Sc2S2Te(010) surface (Immm, no. 71), 12.6 Å slab by r2SCAN → theoretical smallest direct gap 1.598 eV
AgBS2, (100) thin film, ca. 13 Å thick, in the ordered crystal's own setting, outermost S sites occupied by O by HSE06 → theoretical smallest direct gap 2.529 eV
ordered Hf0.25Zr0.5Ti0.25O2 (Imm2, no. 44) by PBEsol → theoretical smallest direct gap 2.688 eV
RbIn4I5, (100) thin film, ~11 Å slab cut parallel to the {310} planes of the cubic parent structure by HSE06 → theoretical smallest direct gap 2.476 eV